the (110) tetragonal LaPtAuGa2 surface [P4/nmm, no. 129] (d_slab = 8.7 Å) was studied in DFT-r2SCAN, where its mean nearest-neighbour distance equals 2.643 angstrom, its film thickness (nucleus to nucleus) equals 7.053 angstrom and its minimum interatomic distance equals 2.464 angstrom. Within evGW0@r2SCAN, a Ga_In center in tetragonal In4AlAs5 [I-4, no. 82] (1/16 substitution) is found to have a theoretical widest DOS gap near the Fermi level E_F of 0.792 eV and a theoretical HOMO-LUMO energy gap ΔE_HL of 0.792 eV.